DFT results

Hf3VRu2 (space group P4/mmm) by r²SCAN => ρλ along the worst axis 38.8 ×10⁻¹⁶ Ω m²
Mn3Co3Si2 (space group R3m) by r²SCAN => ρλ along the worst axis 41.8 ×10⁻¹⁶ Ω m², spin polarization of the current 100 %